Task: estimate the r²SCAN result for Ba₃Ge₂Si₂Se [I4cm].
Answer: volumetric mass density 4.62 g/cm3, E_hull (compound itself excluded from the hull) -11 meV atom⁻¹ and E_coh 4.23 eV/atom

Task: estimate the r²SCAN result for Zn₅Al₈ [I4/m].
Answer: V/N 16 A^3/atom

Task: estimate the r²SCAN result for Ta₃V₁₀S₂₅ [P3̄m1].
Answer: V/N 19 A^3/atom

Task: estimate the r²SCAN+rVV10 result for Cs2Ba17Ti2O20 [P4mm].
Answer: net magnetic moment μ 0.0 μB/atom